Simulation summary

crystal	space group	method	remark	heat of formation [eV per atom]
C₂N₄O₄Se₃	C2/c	r2SCAN+D3(BJ)-ATM	-	0.35
Ge₄Se₃Te	Pm	rSCAN	doubtful: it includes the strain energy of another functional's geometry	-0.14
BaAgCl₆	R-3m	DFT-PBEsol	-	-1.07
MoRuSi	P-6m2	hybrid DFT (HSE06)	-	-0.41
Sr2Mg2SiGa	P21/m	OFR2	doubtful: it includes the strain energy of another functional's geometry	-0.40
Sc₆CuTeSe	P-62c	DFT-PBEsol	-	-0.72
Mg₂GdNi₉	R-3m	DFT-PBEsol	-	-0.27
PdAu5Ga2Bi2	P3m1	DFT (r2SCAN)	doubtful: it includes the strain energy of another functional's geometry	-0.04